Computed values

With rev-vdW-DF2, we obtain for lone zinc adatom on suspended monolayer 1H-TaS2 with a tantalum monovacancy (adsorption site, 47-atom periodic sheet) an electron work function at the surface on the atom's side of 5.83 eV.

Calculations on an In atom (neighbours O at 2.06, 2.08, 2.09, 2.12 and 2.17 Å; nearest metal Ga at 3.13 Å; 4.52 Å from the defect) at an O vacancy (charge +1; the missing O was bonded to 3 Ga; nearest metals Ga at 1.7 Å, Ga at 2.7 Å, Ga at 2.7 Å, Ga at 3.2 Å and Ga at 3.3 Å) in amorphous In-Ga mixed oxide with a molar In-to-Ga ratio of 1:5 with LAK on r2SCAN geometries (remark: a learned potential made the glass; this form is never the stable one in HSE06) yield an integrated s spin density within the atom's PAW sphere of 0.007 electrons, a p-orbital spin population in the atom's PAW sphere of 0.004 electrons and an on-site d spin population (PAW sphere) of 0.001 electrons.

With RPBE, we obtain for the Pt-Cu compound PtCu3 (Pm-3m) (remark: not checked against measurements) a λ of 0.129, a transport lambda from the Eliashberg transport spectral function, 2∫α²_trF(ω)/ω dω of 0.135 and an ωln (log-averaged phonon frequency) of 14.3 meV.

With r2SCAN+rVV10, we obtain for the reaction HfCl4 → HfCl3* + Cl* at a full inhibitor layer of benzotriazole (bound by benzotriazole → C6H4N3* + ½ H2; 4.7 per nm²), less one molecule per cell, on clean (111) facet of Cu (1.48 nm² supercell) (remark: the inhibitors move aside, over an unknown barrier) a reacting Hf-Cl distance at the transition state of 3.44 Å, a reacting Hf-Cu distance at the transition state of 2.88 Å and a reacting Cl-Cu distance at the transition state of 2.69 Å.

Calculations on V3B2 (vanadium boride) (P4/mbm) ((001) surface orientation, in-plane transport direction orthogonal to [100], no grain boundaries, purely diffuse surface scattering) with r2SCAN + a Boltzmann size-effect model (remark: not checked against measurements; its bulk resistivity comes from a calculation that missed its lab check) yield a 295 K resistivity of a 5 nm-thick film of 40.7 uOhm cm, a 295 K resistivity of a 10 nm-thick film of 26.5 uOhm cm and a 295 K resistivity of a 20 nm-thick film of 18.9 uOhm cm.

Calculations on a near-interface Si dangling bond with three Si back-bonds at HfO2/Si(001) (0.6 Å into the Si from interface 1, the upper (001) face of Si against HfO2, total charge 0, reaction: among the atoms of Si• + HF, a step that breaks Si-Si, Hf-F and O-H and forms Si-F, Si-H and O-Hf) with DFT (r2SCAN) (remark: one path at one site in one model; a more direct path may be much lower; an end point may not be fully relaxed; more than one step, with one saddle converged; the path dips below its end; not checked against measurements) yield a reverse barrier of 1.50 eV.

With r2SCAN+rVV10, we obtain for the band of the bend of OH bonded to Ge (2 modes per cell) at the reacting site before the step O-H* + Hf(NMe2)4 → O-Hf(NMe2)3* + HNMe2 on Ge(100)-(2×1), with one OH and one H on each dimer, and every OH on the same side of the row (1.3 nm² cell) a harmonic vibrational frequency (intensity-weighted average) of 950 cm^-1 and a harmonic band position after H → D exchange of 702 cm^-1.

Calculations on the gas-phase ligand exchange Ir(CH2CHCH2)(CO)3 + Al(CH3)3 → Ir(CH3)(CO)3 + Al(CH2CHCH2)(CH3)2 with transition-state theory with Eckart tunneling on r2SCAN-D4//ωB97X-D3(BJ) (remark: not checked against measurements; part of the path wasn't followed, so the barrier may be higher; a lower saddle may exist) yield a log₁₀ of the second-order rate constant (cm³ molecule⁻¹ s⁻¹) in the infinite-pressure limit at 100 °C of -22.4, a log₁₀ of the second-order rate constant (cm³ molecule⁻¹ s⁻¹) in the infinite-pressure limit at 200 °C of -21.0, a log₁₀ of the second-order rate constant (cm³ molecule⁻¹ s⁻¹) in the infinite-pressure limit at 300 °C of -20.0 and a log₁₀ of the second-order rate constant (cm³ molecule⁻¹ s⁻¹) in the infinite-pressure limit at 400 °C of -19.3.

Calculations on an O atom (bonded to 2 Ga and 1 Zn; 3.56 Å from the defect) at interstitial H (charge -1; as a hydroxyl; nearest metals Ga at 2.5 Å, Zn at 2.6 Å, Zn at 2.6 Å, In at 2.6 Å and Zn at 2.7 Å) in amorphous oxide with a metal composition of In:Ga:Zn = 1:1:4 with HSE06 on r2SCAN geometries (remark: such values missed their lab check; a learned potential made the glass; it may ionize in a larger cell; metals trap two of the electrons, and in HSE06 such forms are almost never as stable as charge +1) yield a ¹⁷O NMR quadrupolar coupling parameter C_Q of 5.70 MHz.

Calculations on one Ru atom on free-standing pristine monolayer h-BN with r2SCAN+rVV10 (remark: this method missed its lab check; the top is a crossing of two electronic states) yield a ΔETS for atom permeation, referenced to the gas-phase atom of 4.62 eV and an ETS for penetration vs. bulk Ru of 11.29 eV.

With scalar-relativistic r2SCAN, we obtain for an isolated neutral Ag–Cs atom pair (most stable electronic state found) a HOMO level at 0.8 Å separation of -2.74 eV, a HOMO level at 0.9 Å separation of -2.76 eV, a HOMO level at 1 Å separation of -3.07 eV, a HOMO level at 1.1 Å separation of -3.22 eV, a HOMO level at 1.2 Å separation of -3.23 eV and a HOMO level at 1.3 Å separation of -3.19 eV.

Calculations on substitutional Se next to the vacancy in Si (N↑ − N↓ equivalent to 2 μB at q = 0 and 1 μB at q = -1) with DD-r2SCAN (remark: the spin is unsure; such values missed their lab check) yield an E_rel (q = 0, from the q = -1 geometry) of 0.19 eV, a Huang–Rhys factor S for relaxation in charge state 0 from the geometry of charge state -1 of 10, an effective vibrational energy ħΩ of the charge 0 state along the 0/-1 configuration coordinate of 19 meV, an E_rel (q = -1, from the q = 0 geometry) of 0.16 eV, a Huang–Rhys factor S for relaxation in charge state -1 from the geometry of charge state 0 of 8.9 and an effective vibrational energy ħΩ of the charge -1 state along the 0/-1 configuration coordinate of 17 meV.

Calculations on Ni on Al(110) in pseudomorphic registry with r2SCAN+rVV10 yield an in-plane biaxial strain relative to the film's own bulk fcc (110) (positive = tensile) of 15.1 %.

With ωB97M-V//ωB97X-D3(BJ), we obtain for gaseous SiF3(OPh) (name: trifluoro(phenoxy)silane) a carbon 2p content of the orbital vacated by vertical electron removal of 84 %, an oxygen 2p content of the orbital vacated by vertical electron removal of 12 % and a √⟨r²⟩ of the orbital emptied upon vertical ionization of 1.9 Å.

With r2SCAN+rVV10, we obtain for HfO2:Sc (6.25 cat%) in the monoclinic P21/c phase with compensating V_O on 1.56% of sites (in-plane lattice fixed to the polar phase's (001) plane at -1% biaxial strain, most stable orientation of this phase, one Hf30Sc2O63 special quasirandom structure) a monoclinic angle β of 98.4 deg, a V per cation of 33.63 Å3 and a σin-plane, mean (+ tensile, − compressive) of -5.3 GPa.

With PBE0-D3(BJ)//ωB97X-D3(BJ), we obtain for gaseous Rh(O2CH) (name: (formato)rhodium) (remark: not checked against measurements; a ground state's spin is unsure) an AEA of 1.09 eV and a vertical photodetachment energy of the anion of 1.42 eV.

Calculations on an ordered monolayer of the silanetriol C7H10O3Si (O-H* + R-Si(OH)3 → O-Si(OH)2R* + H2O, R = benzyl) on α-cristobalite SiO2(101) (4.9 single silanols/nm²) (surface density 4.9 molecules per nm², 2 in each cell) with rev-vdW-DF2 (remark: the silanes aren't cross-linked) yield an avg. no. of bonds to substrate of 1 per molecule and an average Si–O bond length (molecule–surface) of 1.69 Å.

With ωB97M-V/SMD//B3LYP-D4 with 12 explicit outer waters, we obtain for the [Co(C6H5N3)(H2O)5]²⁺ complex in water (octahedral, quartet, ligand bound by 1 ring N, protonated at ring N; ligand, in any protonation state: benzotriazole) a total charge on the outer waters from IAO population analysis of 0.54 e.

With LAK with a full core hole on r2SCAN geometries, we obtain for the O atom (of those within 4 Å) whose 1s level changes most at an O vacancy (charge +2) in amorphous oxide with a metal composition of In:Ga:Zn = 1:2:1 (remark: such values missed their lab check; a learned potential made the glass; some sites include a lasting rearrangement of the glass) a highest O K-edge XAS centroid among 16 sites (528–548 eV window, 1 eV broadening, aligned to the experimental peak of ZnO) of 538.96 eV, a 1σ width of the distribution of O K-edge spectral centroids over 16 absorbing sites of 0.25 eV, an avg. O K-edge XAS ΔE_onset (16 sites, ref. same atom without defect) of -0.14 eV, an O K-edge absorption onset shift relative to the same atom without the defect, minimum over 16 sites of -0.89 eV, a defect-induced shift of the O K-edge XAS onset for the same atom (highest of 16 sites) of 0.51 eV and a SD (1σ) of the shift in O K-edge XANES onset energy over 16 sites of 0.37 eV.

Calculations on gaseous CF (name: carbon monofluoride) with ωB97M-V//ωB97X-D3(BJ) yield a weight of C-centered 2p orbitals in the relaxed anion's excess-electron orbital of 89 %, a weight of F-centered 2p orbitals in the relaxed anion's excess-electron orbital of 10 % and a r_rms of the extra electron's orbital in the relaxed anion of 1.4 Å.

With RPBE on rescaled r2SCAN geometries, we obtain for the Ru-H pair (Ru on Al's site and interstitial H) in Al (Fm-3m) (108-site supercell, 4.41 Å apart, sharing 1 host neighbour, H beside 4 Al) (remark: not checked against measurements; takes r2SCAN's k-mesh correction, which is too large for this functional) a binding energy (positive for attraction) of -0.015 eV.

Calculations on an O atom (bonded to 4 In at 2.17 to 2.24 Å) in amorphous oxide with a metal composition of In:Ga:Zn = 4:2:3 (quenched sample no. 2, free of defects) with DFT (r2SCAN) (remark: such values missed their lab check; a learned potential made the glass) yield a ¹⁷O NMR quadrupolar coupling parameter C_Q of -2.09 MHz and a ηQ of 0.60.

With rev-vdW-DF2//r2SCAN+rVV10, we obtain for trisilylamine adsorbed on fluorinated monoclinic HfO2(001), with 7.6 bridging F per nm² (coverage 0.95 per nm², reacted: split into Si2NH6 (on Hf) and SiH3 (on O), 1 Si-N bond opened) (remark: not checked against measurements; one of several forms of this termination; the surface is metastable, as it has a lower form; other products may be lower) an adsorption energy with surface reaction, referenced to the gas-phase molecule (exothermic negative) of -0.91 eV.

Calculations on Zr on Sb's site in rhombohedral Sb2Te3 (R-3m) with r2SCAN+rVV10 with HSE06 band edges (remark: a further charge may be stable; this method missed its lab check) yield a highest stable charge q of 1 e and a lowest thermodynamically stable charge state of 0.00 e.

With PBE0-D3(BJ), we obtain for the gas-phase reaction MoCl5 + NH3 → MoCl4(NH2) + HCl (remark: not checked against measurements; the barrier from the reactants' complex may be much higher) a one-step enthalpic barrier at 298 K, measured from the isolated reactants of 14.8 kJ/mol and an entropy of activation at 298 K and 1 bar (elementary step, from separated reactants) of -147 J/(mol K).

Calculations on an isolated pair of neutral Sc and Sn atoms (lowest electronic state found, relative to the separate atoms) with scalar-relativistic CCSD(T) (remark: not checked against measurements) yield an interatomic potential at 2.2 Å of 0.266 eV and an interatomic potential at 2.4 Å of -0.803 eV.

Calculations on the gas-phase reaction LiI → Li + I with a collision-limit estimate on ωB97M-V//PBE0-D3(BJ) (remark: not checked against measurements) yield an upper bound on log10(k∞/s⁻¹) at 200 °C of -22.2, an upper bound on log10(k∞/s⁻¹) at 300 °C of -15.8 and an upper bound on log10(k∞/s⁻¹) at 400 °C of -11.3.

With HSE06 on r2SCAN+rVV10 geometries, we obtain for P21/c-phase ZrO2 with 3.12% of the cation sites taken by Al and 1.56% of the anion sites taken by F (zero pressure, one Zr31AlO63F SQS) (remark: not checked against measurements) a theoretical band-gap energy (counting any defect levels) of 5.22 eV.

With CCSD(T)//PBE0-D3(BJ), we obtain for the gas-phase reaction Ta(OMe)5 → Ta(OMe)4 + OMe (remark: not checked against measurements) a bond dissociation enthalpy, ΔH_298 of 440.3 kJ/mol.

With DFT (LDA), we obtain for tetragonal (P42/nmc) ZrO2 with N on 1.56% of the anion sites and F on 1.56% of the anion sites (fully relaxed Zr32O62NF supercell) (remark: not checked against measurements) a minimum pseudocubic lattice parameter of 5.036 Å, an intermediate pseudo-cubic cell parameter of 5.036 Å and a pseudocubic long-axis length of 5.113 Å.

With B2GP-PLYP-D3(BJ)//ωB97X-D3(BJ), we obtain for the gas-phase dissociative ionization e⁻ + ZnMe(OPh) → ZnMe⁺ + OPh + 2 e⁻ (remark: not checked against measurements; spin-contaminated) a minimum energy thermochemically required for the reaction at 0 K of 10.61 eV.

Calculations on substitutional Se on the Au site at the (111) intrinsic stacking fault in Au (Fm-3m) with r2SCAN (VASP) (remark: not checked against measurements) yield a segregation energy at the site closest to the fault plane (negative = bound) of -0.102 eV.